First-principles data

When RuMnCr₂ [No. 47] is calculated with r2SCAN, the field gradient Vzz (Mn) is 2.63 ×10²¹ V/m², the field gradient's asymmetry (Mn) is 0.72, the quadrupole coupling size (Mn) is 21.0 MHz, the highest NQR line (Mn) is 5.82 MHz, the field gradient Vzz (Ru) is -1.80 ×10²¹ V/m² and the field gradient's asymmetry (Ru) is 0.72.
When Nb₁₀Sr₂₂O₄₇ [No. 1] is calculated with r2SCAN, the nearest neighbours (Nb–O) is 1.80 Å and the nearest neighbours (Sr–O) is 2.36 Å.
When TaHf₅C₆ [No. 12] is calculated with r2SCAN, the shear modulus is 210 GPa, the Young's modulus is 498 GPa, the Poisson ratio is 0.18, the density is 13 g/cm³, the hydrostatic bulk modulus is 262 GPa and the universal anisotropy index is 0.01.
When Ni₂La₃Ge₇ [No. 65] is calculated with r2SCAN, the field gradient Vzz (Ni) is -1.59 ×10²¹ V/m², the field gradient's asymmetry (Ni) is 0.64, the quadrupole coupling size (Ni) is 6.23 MHz and the highest NQR line (Ni) is 3.32 MHz.
We ran r2SCAN on RuMgLa₂C [No. 123] and found that its resistivity times mean free path along worst axis is 21.0 ×10⁻¹⁶ Ω m².
When WMn₂Ca₃O₉ [No. 14] is calculated with r2SCAN+U, the electrons per atom (filled shells, Mn 3d) is 4.9, the band centre from the valence band top (filled shells, Mn 3d) is -4.03 eV, the electrons per atom (filled shells, W 5d) is 3.0, the band centre from the valence band top (filled shells, W 5d) is -5.93 eV, the electrons per atom (filled shells, O 2p) is 5.1 and the band centre from the valence band top (filled shells, O 2p) is -3.71 eV.
When ordered Hg₀.₈Cd₀.₂S [No. 156] is calculated with r2SCAN+rVV10, the bulk modulus is 62 GPa.
When SnTiCo₂ [No. 194] is calculated with r2SCAN, the interband ε2 (3 eV) is 22 and the interband ε2 (5 eV) is 8.9.
When La4SiBiSe2 [P2/m] is calculated with r2SCAN+rVV10, the electrons per atom (filled shells, Bi 6s) is 1.5, the band centre from the Fermi level (filled shells, Bi 6s) is -10.68 eV, the electrons per atom (filled shells, Bi 6p) is 3.6, the band centre from the Fermi level (filled shells, Bi 6p) is -2.12 eV, the electrons per atom (filled shells, Se 4p) is 4.6 and the band centre from the Fermi level (filled shells, Se 4p) is -4.02 eV.
We ran r2SCAN+rVV10 on Y8PTe4Se3 [R-3m] and found that its interband ε2 (0.5 eV) is 61, its interband ε2 (0.75 eV) is 24, its interband ε2 (1 eV) is 13, its interband ε2 (1.25 eV) is 11, its interband ε2 (1.5 eV) is 15 and its interband ε2 (2 eV) is 7.0.
We ran r2SCAN on HfCoPt2 [I4/mmm] and found that its net moment is 0.5 μB per atom.
When KAgZrSe3 [Cmcm] is calculated with r2SCAN+rVV10, the electron density of states mass is 3.8 m_e, the effective density of conduction states at 300 K is 1.9e+20 per cm³, the distance to the next conduction band is 0.00 eV, the hole mass is 0.46 m_e, the hole density of states mass is 0.89 m_e and the effective density of valence states at 300 K is 2.1e+19 per cm³.
When Dy2OS2 [Pnma] is calculated with r2SCAN (remark: 4f levels left out), the energy above hull is 12 meV/atom and the density is 6.78 g/cm³.
We ran r2SCAN on Ga₂₃O₂₇N₅ [No. 1] and found that its hole mass (along b) is 0.36 m_e and its hole mass (at 4° from the normal to the bc plane) is 17 m_e.
When Ag₃RbCs₄F₁₂ [No. 139] is calculated with r2SCAN, the volume is 19 Å³ per atom.
When OsV [No. 221] is calculated with r2SCAN, the Curie temperature is 521 K, the mean field temperature is 591 K, the Curie Weiss temperature is 591 K and the magnon bandwidth is 819 meV.
When Zn₉NiMn₂ [No. 2] is calculated with r2SCAN, the mean Bader charge (Mn) is 0.43 e, the mean Bader charge (Ni) is -0.40 e and the mean Bader charge (Zn) is -0.05 e.
We ran r2SCAN on ZrThN₂Te [No. 11] and found that its electron mass (at 10° from c) is 0.67 m_e, its electron mass (along b) is 1.0 m_e and its electron mass (at 10° from the normal to the bc plane) is 2.1 m_e.
When Cd₂Li₂RbF₇ [No. 139] is calculated with r2SCAN, the nearest neighbours (Li–F) is 2.11 Å, the nearest neighbours (Cd–F) is 2.19 Å and the nearest neighbours (Rb–F) is 3.09 Å.
When InCu₂BaSe₄ [No. 121] is calculated with r2SCAN+rVV10, the plasma frequency is 2.03 eV, the rms Fermi velocity is 2.69 ×10⁵ m/s, the resistivity times mean free path is 36.6 ×10⁻¹⁶ Ω m², the lowest plasma frequency is 1.12 eV, the highest plasma frequency is 2.36 eV and the resistivity times mean free path along best axis is 27.8 ×10⁻¹⁶ Ω m².
When SrInAlF6 [P312] is calculated with r2SCAN, the gap slope with pressure is -152 meV/GPa, the theoretical gap slope with log volume is 3.44 eV, the theoretical least direct gap slope with log volume is 3.20 eV and the hydrostatic bulk modulus is 22.6 GPa.
When Zr₄AmGd₃O₁₄ [No. 166] is calculated with r2SCAN, the site moments (Gd) is 6.85 μB and the site moments (Am) is -5.43 μB.
We ran r2SCAN on BiCoSb [No. 31] and found that its shear modulus is 53.9 GPa, its Young's modulus is 136 GPa, its Poisson ratio is 0.26, its density is 10 g/cm³, its hydrostatic bulk modulus is 93.9 GPa and its universal anisotropy index is 1.7.
We ran r2SCAN+rVV10 on SnTe₃ [No. 63] and found that its permittivity at 633 nm (ε1) is -12 and its permittivity at 633 nm (ε2) is 23.